Calculated properties

Ag$_2$NiF$_4$ (P2$_1$/c) | DFT-r2SCAN | calculated bandgap: 1.0 eV
pyrite-type magnesium ditelluride | DFT-HSE06 | calculated bandgap: 1.9 eV